Computed values

| formula | symmetry | case | functional | remark | result | measured |
|---|---|---|---|---|---|---|
| AlB2-type HfB2 | P6/mmm | - | DFT-r2SCAN | - | density of states within about 0.4 eV of the Fermi energy 0.094 states/eV per atom | - |
| Cu₂Y₂Te | P6̄m2 | - | HSEsol | - | density of states within about 0.4 eV of the Fermi energy 0.518 states/eV per atom | - |
| (010) Mg₅CaSe₆ surface | C2/m | 17.6 Å thin film | HISS+SOC | - | electron affinity 3.61 eV | - |
| Ga₄Ir₂Sc | R3̄m | Ir(Ga)× defect (10-fold site), 49-atom simulation cell | DFT (LDA) | - | density of states within about 0.4 eV of the Fermi energy 0.447 states/eV per atom | - |
| AlPd₆Ba₂As | R3̄m | Ga(Al) defect, 1 out of 4 | DFT-r2SCAN | - | cell parameter a 6.680 Å; c 17.05 Å; average bond length at the dopant site (6 nearest neighbors) 2.506 Å; relative change in mean atomic volume 0.004 % | - |
| cubic BaSi₂ | - | Siᵢ× defect, 24-atom simulation cell, Si-rich chemical potentials | DFT-HSE06 | doubtful: it includes the strain energy of another functional's geometry | energy of formation 2.51 eV | - |
| GaInScN₃ | C2/m | Al(Ga) defect (site 1 of 2), 1 out of 4 | r2SCANh | - | calculated widest band gap in the vicinity of the Fermi level 2.753 eV; calculated HOMO-LUMO gap 2.753 eV | - |
| rock salt GaN | Fm3̄m | Br(N) defect, 1 out of 27 | DFT-HSE06 | doubtful: it includes the strain energy of another functional's geometry | energy of substitution 5.68 eV | - |
| (101) Pt₃Rh₂ surface | I4/mmm | 8.1 Å thin film | DFT-r2SCAN | - | density of states within about 0.2 eV of the Fermi energy 1.803 states/eV per atom | - |
| W₂Ta₂Se₇Te | Pm | Seᵢ× defect, 24-atom simulation cell | OFR2 | - | density of states within about 0.4 eV of the Fermi energy 0.353 states/eV per atom | - |
| (001) CoRh₄V₄ surface | I4/mmm | 3.6 Å thin film | r2SCAN+rVV10 | - | E_surf 2.99 J m⁻² | - |
| Bi₂Sr₃ | R3̄ | As(Bi) defect, 1 out of 12 | PBE0+SOC | doubtful: the k-mesh, or the interpolation on it, may be too coarse | calculated widest band gap in the vicinity of the Fermi level 0.532 eV; calculated HOMO-LUMO gap 0.532 eV | - |
| AlCu₇Ni₆ | Amm2 | Au(Ni) defect (site 6 of 6), with 16.7% gold | DFT-PBEsol | doubtful | net spin magnetic moment per cell 0.441 μB | - |
| chalcopyrite CdSiP₂ | - | - | DFT-HSE06 | - | cell parameter a 5.694 Å; c 10.49 Å; crystal density 3.956 g/cm³; average distance from each atom to its closest neighbor 2.333 Å; shortest interatomic distance 2.255 Å | a = 5.678, c = 10.431 Å (chalcopyrite, 298 K), density 4 g/cm³ (chalcopyrite) |
| Mg2AgAlSe4 | I-42m | (100) surface, 14.9 Å film | DFT-PBEsol | - | calculated smallest direct gap 1.271 eV | - |
| (100) Al₄InPSb₄ surface | I4̄ | 14.4 Å thin film | MGGAC | - | ionization energy 5.55 eV | - |